DFT-r2SCAN run on CsK2Br3 (Immm) finished: theoretical density = 3.075 g/cm3, mean NN distance = 3.327 Å, lattice constant a = 4.804 Å, b = 6.942 Å, c = 14.60 Å, d_min(K–any atom) = 3.272 Å